Computed values

AM05 gives CsIBr6 (space group C2/m) (remark: doubtful: it includes the strain energy of another functional's geometry) a ΔE relative to P1̄ of 47.51 meV per atom. vdW-DF3-opt2 gives CsHg (space group Pm-3m) (remark: doubtful) a ΔE relative to P1̄ of 27.09 meV per atom.